First-principles data

triclinic Ag5Ga2Sn2 in #2 by DFT-r2SCAN → absorption of a small sphere in water (400 to 700 nm) 11 μm²/μm³, absorption of a small sphere in water (700 to 1350 nm) 3.2 μm²/μm³
tetragonal Na(O2)2 in #127 by DFT-r2SCAN → energy of formation -0.54 eV/atom